Calculated properties

rev-vdW-DF2 predicts that the reaction IrF6* → IrF5* + F* on Si-terminated IrSi(011) (axes b < a < c) precovered with 7.6 CH3 per nm² (supercell area of 1.57 nm²) (remark: the layer rearranges into a higher form than its reference, and a lower one may exist) has a breaking Ir-F bond distance at the TS of 2.64 Å, a magnitude of the imaginary vibrational wavenumber at the saddle point, slab kept rigid of 35 cm⁻¹, a total net Bader charge of the adsorbed species in the TS geometry of -2.28 e and a change in forward activation energy on including zero-point energy of 0.00 eV. rev-vdW-DF2 predicts that the elementary step IrF₆* → IrF₅* + F* on IrAl(110) (Al/Ir termination, CH₃ precoverage 6.8 nm⁻²) (supercell area of 1.02 nm²) (remark: the saddle has no imaginary mode on a rigid slab) has a breaking Ir-F bond distance at the TS of 2.80 Å, a total net Bader charge of the adsorbed species in the TS geometry of -2.40 e and a change in forward activation energy on including zero-point energy of -0.02 eV. rev-vdW-DF2 predicts that IrF₆* dissociation to IrF₅* + F* on NH/Ir(211) with 7.3 NH species/nm² (supercell area of 1.09 nm²) (remark: the layer rearranges into a higher form than its reference, and a lower one may exist) has a breaking Ir-F bond distance at the TS of 2.43 Å, a magnitude of the imaginary vibrational wavenumber at the saddle point, slab kept rigid of 99 cm⁻¹, a total net Bader charge of the adsorbed species in the TS geometry of -1.72 e and a change in forward activation energy on including zero-point energy of -0.01 eV.